* amorphous GeSe2 network, one CO2 molecule, diffusion bottleneck in a single cell, its center 2.42 Å from the closest atom of the guest-free glass, closest contact d(O–Se) = 2.83 Å: r2SCAN on r2SCAN+rVV10 geometries (remark: not checked against measurements; a learned potential made the glass) percolation barrier for permeation through the glass, measured from the free gas 1.07 eV, diffusion energy barrier ΔE_diff (top of the easiest pathway through the glass, with the lowest-energy site as zero) 1.04 eV
* amorphous gallium-zinc oxide (1:5 Ga:Zn), O atom (bonded to 4 Zn; 3.57 Å from the defect) at interstitial H (charge +1; as a hydroxyl; nearest metals Zn at 2.4 Å, Zn at 2.5 Å, Zn at 2.6 Å, Zn at 2.8 Å and Zn at 2.8 Å): r2SCAN meta-GGA (remark: not checked against measurements; a learned potential made the glass; without the cell's charged background, about 0.2 eV higher per unit of positive charge; with the core hole its sign may differ) initial-state O 1s core-level binding energy shift relative to the O average in the defect-free film 0.10 eV, ΔE_B(O 1s, initial state) with respect to the same site in the defect-free cell 0.25 eV
* MoSe2/MoSe2/WSe2 trilayer (bottom to top) with AbA BaB AbA stacking, stacking listed bottom to top, anions in uppercase, layers strained to a common in-plane lattice constant: optB86b-vdW (remark: not checked against measurements; sensitive to the choice of valence shells) interlayer binding energy per unit area per interface 25.35 meV/Å^2
* gas-phase silylation SiH(N(CH3)2)3 + Si2H6 → CH3N(CH3)SiH(SiH3)N(CH3)CH3 + SiH3N(CH3)2: ωB97X-D3(BJ) reacting Si-N bond length in reactant 1 1.72 Å, BO_Mayer(Si–N) of the reacting bond in reactant 1 1.14, q_Hirshfeld(Si) in the first reactant 0.41 e, Si–Si distance of the second reactant's reacting bond 2.33 Å, Mayer bond order of the reacting Si–Si bond in the second reactant 0.95, second reactant's Hirshfeld charge on the reaction-site silicon atom 0.2 e
* SiH4 on Si-terminated Mo3Si(110) with 7.4 Br atoms per nm² preadsorbed, in-plane cell area 1.35 nm²: rev-vdW-DF2 internal Si-H bond length of the adsorbate 1.49 Å
* gallium mononitride (space group P63mc), primary knock-on gallium atom, wurtzite phase, primary knock-on atom with 4 N nearest neighbors, 192-atom simulation cell, T = 0 K, initial velocity along [0.91 -0.22 -0.69 -1], 48° from the vector to a nearest neighbor, aimed 0.9 Å wide of the N atom 4.5 Å ahead, one 29.7 eV recoil event: r2SCAN molecular dynamics potential energy increase ΔU with respect to the ideal lattice after 59.61 fs 18.98 eV, potential energy increase ΔU with respect to the ideal lattice after 87.02 fs 22.71 eV, potential energy increase ΔU with respect to the ideal lattice after 129.04 fs 21.33 eV, potential energy increase ΔU with respect to the ideal lattice after 195.19 fs 19.67 eV, potential energy increase ΔU with respect to the ideal lattice after 291.45 fs 18.06 eV, potential energy increase ΔU with respect to the ideal lattice after 433.42 fs 17.18 eV
* zinc blende gallium monoarsenide (space group F-43m), defect pair of Se on the As site and N on the As site, charge 0, spin 1/2, about Cs symmetry, nucleus: Se with 4 Ga at 2.53 to 2.70 Å, part of the defect, 2.7 Å from the atom with the most spin: r2SCAN on HSE06 geometries (remark: this charge is never the stable one; the cell is far too small for this state) spin-up minus spin-down electron count in the atom's Voronoi cell 0.017 electrons
* m-WO3(001), clean surface, etch step SOCl2(g) → 2 Cl (each on 1 W) + SO (on 1 O) (SOCl2 breaking its S-Cl bond), surface area of 1.08 nm² per cell: transition-state theory on RPBE//r2SCAN+rVV10 (remark: not checked against measurements) log10 of the rate of passing over the activation barrier in s⁻¹ per available site, gas reactant at 1 Torr, 25 °C -22.8, log10 of the rate of passing over the activation barrier in s⁻¹ per available site, gas reactant at 1 Torr, 250 °C -13.0, log10 of the rate of passing over the activation barrier in s⁻¹ per available site, gas reactant at 1 Torr, 600 °C -7.6
* HfSSe on SnS2 with the Se plane at the interface (Se-Hf-S upward), AbC AbC stacking, stacking listed bottom to top, anions in uppercase, layers strained to a common in-plane lattice constant: DFT-LDA (remark: not checked against measurements) van der Waals gap (distance between facing atomic planes) 2.791 Å, change in electrostatic potential from the bottom vacuum to the top vacuum 115.9 mV, frequency of the shearing vibration between rigid layers 21.2 1/cm, interlayer breathing mode frequency in the rigid-layer approximation 34.4 1/cm
* pristine Mo(110), surface Mo atom (bonded to H and 10 Mo, and to Al of the adsorbate; level with the adsorbate-free surface's top heavy atom; one of 3 alike) beside intact adsorbed AlH3(NMe3), adsorbed at an areal density of 0.89/nm²: r2SCAN on r2SCAN+rVV10 geometries (remark: at best metastable, as a reacted form is lower) Bader charge on Mo in the ground state 0.00 e, Mo Bader charge (core-hole state, incl. hole charge) -0.49 e
* 2H-aluminium nitride, defect pair of a vacancy on the N sublattice and Ca on the Al site, charge -1, spin 1/2, about C1 symmetry, nucleus: Al with 3 N at 1.88 to 1.94 Å, 3.17 Å from the atom with the most spin: DD-PBE0 on HSE06 geometries (remark: the isotropic part lacks core polarization) ²⁷Al Fermi contact coupling A_iso 118 MHz, ²⁷Al anisotropic hyperfine constant b (A∥ = a + 2b) 11.4 MHz
* disilicon dinitride oxide (space group Cmc21), B on the Si site, charge +1, C1 symmetry, local vibrational mode: the 3rd highest of 3, in a phonon gap: HSE06 at r2SCAN's lattice (remark: its lab check passed, but had no case like this) vibrational frequency in the harmonic approximation 806 1/cm
* amorphous phase of In-Ga-Zn-O with 1:1:2 cation stoichiometry, In atom (bonded to 5 O; 2.78 Å from the defect) at interstitial H (charge +1; as a hydroxyl; nearest metals Zn at 2.4 Å, Zn at 2.6 Å, Ga at 2.6 Å, In at 2.8 Å and Ga at 2.8 Å): HSE06 on r2SCAN geometries (remark: such values missed their lab check, which had only other elements; a learned potential made the glass) ¹¹⁵In nuclear quadrupole coupling constant (C_Q) -214 MHz
* zinc blende gallium(III) antimonide (space group F-43m), defect pair of a vacancy on the Sb sublattice and Si on the Sb site, charge +2, atom: Si with 4 Ga at 2.39 to 2.46 Å, part of the defect: PBEsol ΔSCF on r2SCAN geometries (remark: such values missed their lab check; one k-point can split like atoms by about 0.3 eV; the frozen core may make Si's shifts 10 to 20% too large) ΔE_B(Si 2p) relative to Si_Sb (q = -1) 0.60 eV
* CH3* on Si-terminated C54-TiSi2(111) precovered with 8.8 Si*/nm², in-plane cell area 1.36 nm²: RPBE//rev-vdW-DF2 (remark: the same calculation in rev-vdW-DF2 missed its lab check on clean surfaces) E_ad (negative = bound) -2.17 eV, change in adsorption energy relative to the clean surface (positive = weaker binding) -0.45 eV
* 6-layer stack of BN in Ab Ca Ab Bc Ca Ab stacking, stacking sequence read from the bottom up, capital letters denote anions: DFT-LDA (remark: not checked against measurements; the LDA lacks long-range dispersion) interlayer binding energy per unit area per interface 10.28 meV/Å^2